rev-vdW-DF2 run on isolated Ru adatom on the clean, Ti-terminated TiN(111) surface (remark: the same calculation in r2SCAN+rVV10 missed its lab check on metal adatoms; the program warned about an electronic state) finished: Ead, free-atom reference (negative for exothermic adsorption) = -7.025 eV